First-principles data

compound	space group	case	method	result
Ru4CoPtAl6	P4/mmm	+1% biaxial strain in the (001) plane	PBEsol	density of electronic states g(E) within roughly 0.4 eV on either side of the Fermi level 0.627 states/eV per atom; elastic strain energy 2.688 meV per atom; direction-averaged in-plane stress σip (positive for tension) 3.428 GPa
Cu2 Fe1 Ni9	#123	-	r²SCAN+rVV10	density of electronic states g(E) within roughly 0.4 eV on either side of the Fermi level 0.894 states/eV per atom; spin polarization near the Fermi level -64.74 %; maximum local spin moment 3.124 μB